Simulation summary

r2SCAN meta-GGA run on InAl3AsSb3 (R3m, #160), Cd atom occupying an In lattice site (Cd_{In}), 1 out of 4 (remark: doubtful: the moment doesn't fit the electron count, so bands are partly filled on this k-mesh) finished: net spin moment of the cell = 0.559 μB, largest spin moment on one atom = 0.069 μB
GGA-PBEsol run on TlSe-type InTlTe2 (101) surface, 8.1 Å thick film (remark: doubtful: the cells may differ in a second way, such as a distortion that only some of them made, so their differences needn't come from the stated change) finished: ionization potential = 4.50 eV
r2SCAN meta-GGA run on InGa2Al2As5 (Cm), (010) surface, 6.2 Å film finished: electron affinity = 4.74 eV
GGA-PBEsol run on orthorhombic dinickel silicide (010) surface, 5.6 Å thick film finished: work function = 5.02 eV [experiment: Ni2Si (Pnma): work function 4.79 eV (polycrystal)]
r2SCAN meta-GGA run on TaNbCN (P3m1), (11-20) surface, 7.5 Å film finished: mean distance to the nearest neighbour = 2.095 Å, distance between the film's outermost nuclei = 5.981 Å, shortest distance between two atoms = 1.994 Å
DFT-LDA run on NbWTe2S2, isolated sheet finished: formation energy = -0.65 eV/atom
MACE-MPA-0 (machine-learned potential) run on Ni2Cu5 (C2/m, #12) (remark: without LO-TO splitting) finished: highest zone-center phonon = 242 cm-1
revPBE run on Ta2NbC3 (10-10) surface (P-3m1, #164), 8.2 Å thick film (remark: doubtful: it includes the strain energy of another functional's geometry) finished: surface energy = 3.23 J/m2
GGA-PBE run on MgZn3O4 (Amm2, #38) finished: volume = 12.9 Å³/atom
MACE-MPA-0 (machine-learned potential) run on Ba3N (P-31m, #162), neutral Ba vacancy (V_{Ba}), barium-rich, 24 atoms/cell finished: formation energy = 0.71 eV
GGA-PBE run on PdNiGeSi (010) surface (Pmc21, #26), 6.1 Å thick film finished: mean distance to the nearest neighbour = 2.373 Å, distance between the film's outermost nuclei = 4.762 Å, shortest distance between two atoms = 2.339 Å
GGA-PBE run on PNbS4 (I-4, #82), W atom occupying a Nb lattice site (W_{Nb}), 1 out of 8 (remark: doubtful: it includes the strain energy of another functional's geometry) finished: substitution energy = 1.64 eV
EAM (force field) run on NiCu2Al (11-20) surface (R-3m, #166), 7.8 Å thick film finished: surface energy = 1.57 J/m2
DFT-LDA run on MgZnSe2 (R3m), (11-20) surface, 8.1 Å film finished: surface energy = 0.52 J/m2
HSEsol run on trigonal K3NaSe2O8, Te atom occupying a Se lattice site (Te_{Se}), 1 out of 6 finished: calculated widest gap near the Fermi level = 5.271 eV, calculated gap between filled and empty levels = 5.271 eV
GGA-PBEsol run on antifluorite potassium monoxide (110) surface, 11.2 Å thick film finished: surface energy = 0.36 J/m2